Compound  Space group  Theory  Result
Mg3In2Se6  No. 146  HSE06  calculated band gap Eg 2.00 eV
ZrTi3Bi2  No. 12  r²SCAN  ⟨V_Bader⟩(Zr) 18.9 Å³; ⟨V_Bader⟩(Ti) 15.8 Å³; ⟨V_Bader⟩(Bi) 37.7 Å³
Pd3Zn3Al2  No. 189  r²SCAN  L* 82; a* (CIELAB colour) 1; CIELAB yellow-blue coordinate b* 3; CIELAB chroma C* 3
KAg2CuCl6  No. 1  r2SCAN+rVV10  minimum Cu–Cl interatomic distance 2.23 Å; minimum Ag–Cl interatomic distance 2.45 Å; minimum K–Cl interatomic distance 3.03 Å
CaVP2O7  No. 2  r2SCAN+U  elastic constant C11 94.9 GPa; elastic constant C12 56.5 GPa; elastic constant C13 51.8 GPa; elastic constant C22 194 GPa; elastic constant C23 38.1 GPa; elastic constant C33 186 GPa
Na3PSe3S  No. 161  r²SCAN  calculated minimum direct band gap 1.71 eV
LaRh2Zn3  No. 191  r²SCAN  mean Bader charge on lanthanum atoms 1.48 e; mean Bader charge on rhodium atoms -0.81 e; mean Bader charge on zinc atoms 0.04 e
BaSrNi2P2  No. 164  r²SCAN  magnetic moment 0.04 μ_B/atom
HgZnCr2O8  P-3m1  HSE06  calculated minimum direct band gap 3.34 eV; calculated band gap with SOC 3.06 eV; calculated direct band gap with SOC 3.32 eV
Sr2PtH6  No. 64  r²SCAN  minimum Pt–H interatomic distance 1.65 Å; minimum Sr–H interatomic distance 2.45 Å
K3Ca2PaS6  C2/m  r2SCAN+rVV10  centroid of the occupied S 3p PDOS (E_VBM = 0) -1.00 eV
Rh2PtIn3  No. 164  r²SCAN  mean atomic volume 16.9 Å³/atom
C14H9CuN6S  No. 40  r2SCAN+rVV10  Vzz(Cu) -3.34 ×10²¹ V/m²; EFG asymmetry parameter η at the Cu site 0.69; modulus of the copper nuclear quadrupole coupling e²Qq/h 17.8 MHz; maximum copper nuclear quadrupole resonance (NQR) frequency 9.56 MHz; Vzz(S) 21.2 ×10²¹ V/m²; EFG asymmetry parameter η at the S site 0.23
PtAu3  No. 12  r²SCAN  formation energy from the elements 0.02 eV atom⁻¹
Ti4RuZn3  P4/mmm  r²SCAN  R at λ = 450 nm 48 %; R at λ = 550 nm 53 %; R at λ = 633 nm 56 %; R at λ = 650 nm 57 %
Hf2TiN  No. 71  r²SCAN  average interband ε₂ between 800 and 2500 nm 24
C5H12BrNO  No. 11  r2SCAN+rVV10  minimum H–N interatomic distance 1.05 Å; minimum C–H interatomic distance 1.09 Å; minimum C–O interatomic distance 1.42 Å; minimum H–Br interatomic distance 2.14 Å
SnTaV3O12  No. 161  r²SCAN  me* in the ab plane 4.2 m_0; electron effective mass along the c axis 1.5 m_0
BaBiF7  No. 14  r²SCAN  mean atomic volume 15.4 Å³/atom
K4ReN3  No. 15  r²SCAN  minimum Re–N interatomic distance 1.80 Å; minimum K–N interatomic distance 2.73 Å
SnN2F4  P-1  r2SCAN+rVV10  hole effective mass along [010] 2.4 m_0; effective hole mass along a direction 9° from the a axis 16 m_0
Ti5S4  No. 87  r²SCAN  shear modulus G 41.8 GPa; modulus of elasticity 110 GPa; ν 0.32; D_calc 4.12 g/cm^3; bulk modulus under hydrostatic loading 102 GPa; universal elastic anisotropy index 3.3
Rb2SnH4  No. 11  r²SCAN  electron DOS mass mde 1.4 m_0; effective density of states in the conduction band at 300 K 4.1e+19 cm⁻³; energy difference between the first and second conduction bands 0.05 eV; effective mass of holes 1.5 m_0; hole DOS mass mdh 1.5 m_0; effective density of states for holes at T = 300 K 4.4e+19 cm⁻³
NaPbCuO4  No. 74  r2SCAN shifted to the HSE06 gap  calculated E_onset − Eg 0.66 eV; direct absorption edge (α = 10 μm⁻¹) 2.38 eV; direct absorption coefficient at 589 nm 1.2 per μm; limiting efficiency of a 0.5-micrometre-thick solar cell based on the direct absorption spectrum 14.7 %
PuAm2O6  No. 164  r²SCAN  calculated band gap with SOC 0.00 eV
BaSr2Zn2Ga2  R-3m  r2SCAN+rVV10  ε2^inter(0.5 eV) 37; ε2^inter(0.75 eV) 32; ε2^inter(1 eV) 31; ε2^inter(1.25 eV) 30; ε2^inter(1.5 eV) 20; ε2^inter(2 eV) 8.1
CsScGe2Br8  No. 147  r2SCAN+rVV10 shifted to the HSE06 gap  real part of the refractive index at 589 nm with the electric field perpendicular to c 2.19; nc(589 nm) 2.09
MgTiTeO6  No. 163  r²SCAN  Vzz(Mg) 0.099 ×10²¹ V/m²; EFG asymmetry parameter η at the Mg site 0.00; modulus of the magnesium nuclear quadrupole coupling e²Qq/h 0.476 MHz; maximum magnesium nuclear quadrupole resonance (NQR) frequency 0.143 MHz; Vzz(Ti) 2.80 ×10²¹ V/m²; EFG asymmetry parameter η at the Ti site 0.00
Sr2Co2Si2C  C2/m  r²SCAN  modulus of the cobalt nuclear quadrupole coupling e²Qq/h 30.4 MHz; maximum cobalt nuclear quadrupole resonance (NQR) frequency 6.10 MHz; Vzz(Si) 3.55 ×10²¹ V/m²; EFG asymmetry parameter η at the Si site 0.75; Vzz(C) -3.82 ×10²¹ V/m²; EFG asymmetry parameter η at the C site 0.04
RbLiPuS3  Cmcm  r2SCAN+rVV10  mean atomic volume 24.9 Å³/atom
RbPuS4  No. 125  HSE06  calculated minimum direct band gap 2.18 eV
Y8C3O2  C2/m  r²SCAN  shear modulus G 54.0 GPa; modulus of elasticity 134 GPa; ν 0.24; D_calc 5.03 g/cm^3; bulk modulus under hydrostatic loading 84.7 GPa; universal elastic anisotropy index 0.48